| compound | symmetry | case | method | heat of solution of Ag on C's site [eV] | heat of solution of Ag on C's site at saturation [eV] | change of volume by one atom of Ag on C's site [Å³] |
|---|---|---|---|---|---|---|
| Ti6CN2 | P4_2/mnm | isolated Ag solute atom | DFT-r2SCAN | 4.31 | 4.44 | 13.2 |